- Mg2Cu3Ge (space group P6_3/mmc): r2SCAN formation energy from the elements -0.21 eV per atom
- K4CePu3O12 (space group P-1): r2SCAN formation energy from the elements -2.79 eV per atom
- Pd12Au3In (space group P4/mmm): r2SCAN formation energy from the elements -0.17 eV per atom
- CaGa2Se4 (space group I422): r2SCAN+rVV10 formation energy from the elements -1.14 eV per atom